Σ21 (111) twist grain boundary in diamond-cubic Si / HSE06 (remark: from thin grains and few k-points, so it can be tenths of an eV off) / computed band gap: 1.53 eV / topmost occupied level with respect to the bulk VBM: 0.01 eV / lowest unoccupied level minus the bulk CBM: 0.40 eV
Ge (space group Fd-3m, No. 227), fully relaxed (001)[100] shear deformation / r2SCAN (remark: on a k-mesh that may miss the band edges) / computed band gap at 0% shear strain: 0.31 eV / computed band gap at 1.4% shear strain: 0.24 eV / computed band gap at 3.5% shear strain: 0.07 eV / computed band gap at 7% shear strain: 0.00 eV / computed band gap at 10.5% shear strain: 0.00 eV / computed band gap at 14% shear strain: 0.00 eV
AlN (space group P63mc, No. 186), hexagonal wurtzite, tensile loading parallel to [10-10], cell otherwise free to deform / HSE06 on r2SCAN geometries (remark: on a coarse k-mesh that may miss the band edges) / Eg at the highest stress reached with r2SCAN: 4.00 eV